With r2SCAN, we obtain for Al2Se2Te (I4_1md) an electron effective mass m* of 0.43 m_e. With r2SCAN, we obtain for Ga5Al2N5P2 (Cm) an electron effective mass m* of 0.20 m_e. Calculations on KHg2AlS4 (potassium mercury aluminum sulfide) (I222) with r2SCAN yield an electron effective mass m* of 0.30 m_e. With r²SCAN+D3(BJ), we obtain for MoSSe (R3m) an electron effective mass m* of 0.66 m_e. With PBEsol, we obtain for ordered In0.5Ga1.5Al2N3P (Cm) (remark: doubtful: the gap is so narrow that the bands may be inverted) an electron effective mass m* of 0.24 m_e. Calculations on a sheet of CrAlSe3 (P21/m) (2 layers) with r²SCAN+rVV10 yield an electron effective mass m* of 0.96 m_e. With r2SCAN, we obtain for CsMnInCl6 (P312) an electron effective mass m* of 1.03 m_e. With rVV10, we obtain for MnSn2O2Cl2 (C2/m) (remark: not the ground state) an electron effective mass m* of 0.41 m_e. With PBEsol+D3, we obtain for ordered In2S1.5Se1.5 (Pm) an electron effective mass m* of 0.14 m_e. With r2SCAN, we obtain for Sr6IrRhC6P4N2 (Pm) (remark: doubtful: the gap is so narrow that the bands may be inverted) an electron effective mass m* of 1.62 m_e. Calculations on SnPbCd2Br4I4 (P-1) with r²SCAN+rVV10 yield an electron effective mass m* of 0.60 m_e. With MS-B86bl, we obtain for Sr3Al3SiGeNbO14 (P3) (remark: doubtful: the cell isn't fully relaxed) an electron effective mass m* of 2.29 m_e. Calculations on ordered Ga0.5Al0.5Sb (I-42d) with PBEsol (remark: doubtful) yield an electron effective mass m* of 0.05 m_e. With HSE06, we obtain for SrB2C2 (I4/mcm) an electron effective mass m* of 0.77 m_e. With r2SCAN, we obtain for K2CdGeSe4 (I-42m) an electron effective mass m* of 0.49 m_e. With AM05, we obtain for Mg2CdHgZn2Te6 (C2) an electron effective mass m* of 0.09 m_e. With r2SCAN, we obtain for Ag3AsS4 (Pmn21) an electron effective mass m* of 0.17 m_e. Calculations on Sc2Ge2Te5 (Cm) with PBEsol (remark: doubtful) yield an electron effective mass m* of 0.65 m_e. Calculations on ZrOTe (P4/nmm) with HISS+SOC yield an electron effective mass m* of 1.02 m_e. With PBEsol, we obtain for ordered Ga0.8Al0.2Sb (I-4m2) (remark: doubtful: the gap is so narrow that the bands may be inverted) an electron effective mass m* of 0.02 m_e. With AM05, we obtain for BaScCuSe3 (barium scandium copper selenide) (P2_1/m) an electron effective mass m* of 0.57 m_e. With OFR2, we obtain for scandium(III) telluride (R-3c) (remark: doubtful) an electron effective mass m* of 0.78 m_e. With PBEsol, we obtain for KRbReBr6 (potassium rubidium rhenium bromide) (F-43m) (remark: not the ground state; doubtful) an electron effective mass m* of 1.10 m_e. With r2SCAN, we obtain for Cs2HfBrCl4I (I4mm) (remark: doubtful) an electron effective mass m* of 1.78 m_e.